First-principles data

Calculations on monoclinic CdTe2O5 (space group C2/c) with DFT (r2SCAN) yield an electron effective mass of 0.42 m_e.